Simulation summary

1. Cs2URu3O12 (space group R-3m, No. 166): DFT (r2SCAN) number of 4d electrons per ruthenium atom in filled states 5.5, occupied Ru 4d band center relative to the Fermi level -4.43 eV, number of 2p electrons per oxygen atom in filled states 4.7, occupied O 2p band center relative to the Fermi level -3.14 eV
2. MgPd2In (space group P4/mmm, No. 123): DFT (r2SCAN) imaginary part of the interband dielectric function at 0.5 eV 8.0, imaginary part of the interband dielectric function at 0.75 eV 8.6, imaginary part of the interband dielectric function at 1 eV 6.0, imaginary part of the interband dielectric function at 1.25 eV 3.6, imaginary part of the interband dielectric function at 1.5 eV 2.6, imaginary part of the interband dielectric function at 2 eV 4.3